Simulation summary

F7GeLa [P2_1/c]
functional: r2SCAN
mh* along b: 5.5 m₀

C12H18N8O6 [P-1]
functional: r²SCAN+rVV10
hole effective mass along the a axis: 3.4 m₀
effective mass of holes in a direction inclined at 21° to [111]: 13 m₀

aleksite (Bi2PbS2Te2)
functional: r²SCAN+rVV10
ab-plane hole mass: 0.24 m₀
c-axis hole effective mass: 0.29 m₀

Ni(C2H8N2)(C2O4) [C2/m]
functional: r²SCAN+rVV10
hole effective mass along the a axis: 5.3 m₀
mh* along b: 6.0 m₀
out-of-plane hole effective mass (⊥ ab): 31 m₀